{"compound": "third transition state of the Sc-O bond rupture mechanism in the wet etching of Sc2O3 by aqueous HF2⁻ (cluster model Sc(OH)2(H2O)-OSc(OH)2(H2O))", "system": "3 further explicit waters, etchant at 1 mol/L, a path on which the metal first binds the new group; at this point: 2 H transfers", "method": "B3LYP-D4/C-PCM", "length of the Sc–O bond to the leaving group [Å]": 2.280, "magnitude of the imaginary vibrational frequency [cm⁻¹]": 1094}
{"compound": "second transition state (TS2) in the mechanism by which HCl cleaves the Sc–O bond of Sc(OH)F(H2O)-OSc(OH)2(H2O) (a cluster representing Sc2O3) in water", "system": "3 further explicit waters, etchant at 1 mol/L, its parts already together, a path on which the metal first binds the new group; at this point: 2 H transfers", "method": "B3LYP-D4/C-PCM", "length of the Sc–O bond to the leaving group [Å]": 2.371, "magnitude of the imaginary vibrational frequency [cm⁻¹]": 764}
{"compound": "the gas-phase protolysis ScCl3 + CH3CH(CH3)OH → Sc(CH3CH(CH3)O)Cl2 + HCl", "method": "ωB97X-D3(BJ)", "length of the new scandium–oxygen bond in the first reaction product [Å]": 1.82, "MBO(Sc–O) for the new bond in the first product": 1.05, "Hirshfeld charge of Sc in the first product [e]": 0.72, "length of the newly formed H–Cl bond in the second product [Å]": 1.28, "Mayer bond order of the new H-Cl bond in the second product": 0.99}
{"compound": "fourth transition state in the aqueous cleavage of the Sc-O bond of Sc(OH)2(H2O)-OSc(OH)2(H2O) (a cluster model of Sc2O3) by HF2⁻", "system": "3 further explicit waters, etchant at 1 mol/L, a path on which the metal first binds the new group; at this point: Sc-O breaks", "method": "B3LYP-D4/C-PCM", "length of the Sc–O bond to the leaving group [Å]": 2.897, "magnitude of the imaginary vibrational frequency [cm⁻¹]": 112}
{"compound": "TS1 structure on the aqueous-phase pathway for Sc–O scission of Sc(OH)2(H2O)-OSc(OH)2(H2O) (a molecular model of Sc2O3) by the HF2⁻ anion", "system": "3 further explicit waters, etchant at 1 mol/L, a path on which the metal first binds the new group; at this point: Sc-F forms", "method": "B3LYP-D4/C-PCM", "length of the Sc–O bond to the leaving group [Å]": 2.097, "magnitude of the imaginary vibrational frequency [cm⁻¹]": 126, "d(Sc–F) of the forming bond [Å]": 2.719, "angle between the incoming and leaving groups at the reaction center [degrees]": 62}
{"compound": "gaseous Sc(OH)2⁺", "system": "singlet, cation of: dihydroxoscandium", "method": "ωB97X-D3(BJ)", "centre-to-ligand Sc–O distance [Å]": 1.795, "O–Sc–O interatomic angle [degrees]": 122}
{"compound": "first intermediate in the cleavage of the Sc–O bond of the Sc2O3 cluster model Sc(OH)F(H2O)-OSc(OH)2(H2O) by HF2⁻ in water", "system": "3 further explicit waters, etchant at 1 mol/L, a path on which the metal first binds the new group; at this point: with the bond whole and a new group other than water on the metal", "method": "B3LYP-D4/C-PCM", "length of the Sc–O bond to the leaving group [Å]": 2.165}
{"compound": "the second transition state in the aqueous cleavage of the Sc-O bond of ScF2(H2O)-OSc(OH)2(H2O) (a cluster model of Sc2O3) by HF", "system": "3 further explicit waters, etchant at 1 mol/L, a path on which the metal first binds the new group; at this point: Sc-O breaks", "method": "B3LYP-D4/C-PCM", "length of the Sc–O bond to the leaving group [Å]": 3.065, "magnitude of the imaginary vibrational frequency [cm⁻¹]": 79}
{"compound": "gaseous Sc(OSiMe3)3", "method": "PBE0-D3(BJ)", "d_Sc-O (central atom-ligand bond) [Å]": 1.886, "q_IAO of the central Sc [e]": 1.50, "QTAIM charge on the central Sc [e]": 2.13}
{"compound": "first transition state of Sc-O bond breaking in the aqueous etching of Sc2O3 by HF (modeled with the ScF2(H2O)-OSc(OH)2(H2O) cluster)", "system": "3 further explicit waters, etchant at 1 mol/L, a path on which the metal first binds the new group; at this point: Sc-F forms", "method": "B3LYP-D4/C-PCM", "length of the Sc–O bond to the leaving group [Å]": 2.078, "magnitude of the imaginary vibrational frequency [cm⁻¹]": 114, "d(Sc–F) of the forming bond [Å]": 2.929, "angle between the incoming and leaving groups at the reaction center [degrees]": 88}
{"compound": "the intermediate in the aqueous cleavage of the Sc-O bond of Sc(OH)2(H2O)-OSc(OH)2(H2O) (a cluster model of Sc2O3) by F⁻", "system": "3 further explicit waters, etchant at 1 mol/L, a path on which the metal first binds the new group; at this point: with the bond whole and a new group other than water on the metal", "method": "B3LYP-D4/C-PCM", "length of the Sc–O bond to the leaving group [Å]": 2.167, "Sc–F bond distance (new bond) [Å]": 1.976, "entering group–reaction centre–leaving group bond angle [degrees]": 173}
{"compound": "first intermediate on the reaction profile for Sc-O bond breaking in water with HF as the etchant (Sc2O3 represented by the Sc(OH)2(H2O)-OSc(OH)2(H2O) cluster)", "system": "3 further explicit waters, etchant at 1 mol/L, a path on which the metal first binds the new group; at this point: with the bond whole and a new group other than water on the metal", "method": "B3LYP-D4/C-PCM", "length of the Sc–O bond to the leaving group [Å]": 2.087, "Sc–F bond distance (new bond) [Å]": 1.938, "entering group–reaction centre–leaving group bond angle [degrees]": 99}